{"formula": "CaAlGe2", "sg": "P-3m1", "xc": "DFT-r2SCAN", "resistivity times mean free path along worst axis [×10⁻¹⁶ Ω m²]": 180}
{"formula": "LaCo3Si7", "sg": "R-3c", "xc": "DFT-r2SCAN", "resistivity times mean free path along worst axis [×10⁻¹⁶ Ω m²]": 81.5}
{"formula": "SrLa2YFe", "sg": "P4/mmm", "xc": "DFT-r2SCAN", "resistivity times mean free path along worst axis [×10⁻¹⁶ Ω m²]": 55.4}
{"formula": "Pd5Cu4Ga", "sg": "P4/mmm", "xc": "DFT-r2SCAN", "resistivity times mean free path along worst axis [×10⁻¹⁶ Ω m²]": 19.1}
{"formula": "La2IrSn8", "sg": "P4/mmm", "xc": "DFT-r2SCAN", "resistivity times mean free path along worst axis [×10⁻¹⁶ Ω m²]": 38.6}
{"formula": "BaAu7Ge2", "sg": "Cmmm", "xc": "DFT-r2SCAN", "resistivity times mean free path along worst axis [×10⁻¹⁶ Ω m²]": 26.2}
{"formula": "CaIn4SnSe8", "sg": "R3m", "xc": "r2SCAN+rVV10", "resistivity times mean free path along worst axis [×10⁻¹⁶ Ω m²]": 73.7}
{"formula": "YMg2P2", "sg": "P-3m1", "xc": "DFT-r2SCAN", "resistivity times mean free path along worst axis [×10⁻¹⁶ Ω m²]": 516}
{"formula": "AgAuZn", "sg": "Imm2", "xc": "DFT-r2SCAN", "resistivity times mean free path along worst axis [×10⁻¹⁶ Ω m²]": 10.0}
{"formula": "LaMgPt", "sg": "Pnma", "xc": "DFT-r2SCAN", "resistivity times mean free path along worst axis [×10⁻¹⁶ Ω m²]": 30.7}
{"formula": "LaAg2In3", "sg": "C2/m", "xc": "DFT-r2SCAN", "resistivity times mean free path along worst axis [×10⁻¹⁶ Ω m²]": 38.7}
{"formula": "NbNi4P16", "sg": "C2/c", "xc": "DFT-r2SCAN", "resistivity times mean free path along worst axis [×10⁻¹⁶ Ω m²]": 70.7}
{"formula": "TaCuSn2", "sg": "P4/nmm", "xc": "DFT-r2SCAN", "resistivity times mean free path along worst axis [×10⁻¹⁶ Ω m²]": 83.9}
{"formula": "Ag4BiF10", "sg": "I4/m", "xc": "DFT-r2SCAN", "resistivity times mean free path along worst axis [×10⁻¹⁶ Ω m²]": 160, "spin polarisation of current [%]": -100}
{"formula": "V5Cr4Zn", "sg": "P4/mmm", "xc": "DFT-r2SCAN", "resistivity times mean free path along worst axis [×10⁻¹⁶ Ω m²]": 52.9}
{"formula": "ZrTi5Ni6", "sg": "Cmmm", "xc": "DFT-r2SCAN", "resistivity times mean free path along worst axis [×10⁻¹⁶ Ω m²]": 44.2}
{"formula": "Cu7Ag", "sg": "P-1", "xc": "DFT-r2SCAN", "resistivity times mean free path along worst axis [×10⁻¹⁶ Ω m²]": 8.20}
{"formula": "LaPt9In2", "sg": "R-3m", "xc": "DFT-r2SCAN", "resistivity times mean free path along worst axis [×10⁻¹⁶ Ω m²]": 26.3}
{"formula": "Mg8PtGa2", "sg": "C2/m", "xc": "DFT-r2SCAN", "resistivity times mean free path along worst axis [×10⁻¹⁶ Ω m²]": 21.0}
{"formula": "Sc5TiRu6", "sg": "Immm", "xc": "DFT-r2SCAN", "resistivity times mean free path along worst axis [×10⁻¹⁶ Ω m²]": 9.19}
{"formula": "La3Ni7Al2", "sg": "R-3m", "xc": "DFT-r2SCAN", "resistivity times mean free path along worst axis [×10⁻¹⁶ Ω m²]": 27.4}
{"formula": "V3MoRh2", "sg": "Cmmm", "xc": "DFT-r2SCAN", "resistivity times mean free path along worst axis [×10⁻¹⁶ Ω m²]": 13.3, "spin polarisation of current [%]": 2}
{"formula": "FeZr4S8", "sg": "C2/m", "xc": "DFT-r2SCAN", "resistivity times mean free path along worst axis [×10⁻¹⁶ Ω m²]": 86.8}
{"formula": "Y10Si3Se7", "sg": "C2/m", "xc": "DFT-r2SCAN", "resistivity times mean free path along worst axis [×10⁻¹⁶ Ω m²]": 24.4}
{"formula": "Y6NiRh5", "sg": "Cmmm", "xc": "DFT-r2SCAN", "resistivity times mean free path along worst axis [×10⁻¹⁶ Ω m²]": 19.5}
{"formula": "CaMg6Ga2", "sg": "P4/mmm", "xc": "DFT-r2SCAN", "resistivity times mean free path along worst axis [×10⁻¹⁶ Ω m²]": 18.1}
{"formula": "VAuZn", "sg": "Cmcm", "xc": "DFT-r2SCAN", "resistivity times mean free path along worst axis [×10⁻¹⁶ Ω m²]": 29.1}
{"formula": "Er2MnC4", "sg": "P-1", "xc": "DFT-r2SCAN", "resistivity times mean free path along worst axis [×10⁻¹⁶ Ω m²]": 45.2}
{"formula": "Au3Sn4", "sg": "C2/m", "xc": "DFT-r2SCAN", "resistivity times mean free path along worst axis [×10⁻¹⁶ Ω m²]": 18.0}
{"formula": "CaCu6Ga2", "sg": "P4/mmm", "xc": "DFT-r2SCAN", "resistivity times mean free path along worst axis [×10⁻¹⁶ Ω m²]": 15.2}
{"formula": "CaRhAl", "sg": "Pbcm", "xc": "DFT-r2SCAN", "resistivity times mean free path along worst axis [×10⁻¹⁶ Ω m²]": 38.4}
{"formula": "IrPt5", "sg": "C2/m", "xc": "DFT-r2SCAN", "resistivity times mean free path along worst axis [×10⁻¹⁶ Ω m²]": 8.22}